Simulation summary

Task: estimate the r2SCAN+rVV10 result for RuO4 adsorbed on a full inhibitor layer of butyl(dimethylamino)dimethylsilane (bound by SiMe2(nBu)(NMe2) + H* → SiC6H15* + C2H7N; 2.1 per nm²) on OH-terminated amorphous SiO<sub>2</sub> (4.1 OH nm⁻²) (in-plane cell area 1.45 nm²) (remark: not checked against measurements; one patch of a glass that a learned potential made; the slab has a lower form).
Answer: molecular adsorption energy (negative if bound) -0.60 eV